First-principles data

compound & space group & experimental value & functional & result \\
\hline
KTeF5 & Pbcm & - & r2SCAN+rVV10 & net magnetic moment μ 0.0 μ_B/atom \\
WInBiSe5 & No. 143 & - & r2SCAN+rVV10 & heat of formation -0.5 eV/atom \\
HfAuNaO3 & No. 12 & - & r2SCAN meta-GGA & density ρ 8.95 g/cm3; E_compound − E_competing phases 55 meV atom⁻¹; cohesive energy per atom 5.59 eV/atom \\
silver(I) selenide & No. 164 & Ag2Se (P212121): density = 8 g/cm³ & r2SCAN+D4 & density ρ 7.78 g/cm3; E_compound − E_competing phases 67 meV atom⁻¹; D(EF) 0.06 per eV per atom \\